Calculated properties

4H-SiC (P63mc) doped with 7.6×10²⁰ cm⁻³ V (1.56% of the Si sublattice), charge-neutral periodic doping, quasicubic site bonded to 4 carbon atoms, cell fixed to the undoped r2SCAN lattice, dopant site symmetry m, no spin-orbit interaction
functional: r²SCAN
remark: not checked against measurements; another form is close in energy, and other methods may prefer it
centroid of the minority-spin V d resonance in the conduction band, measured from the valence band maximum: 3.04 eV
bottom of the minority-spin V d level in the conduction band above the valence band edge: 2.38 eV
minority-spin V d CB-resonance top, E − E_VBM: 4.48 eV
minority-spin V d-level occupancy in the CB: 0.0 %
minority-spin V d conduction-band level weight on V: 58 %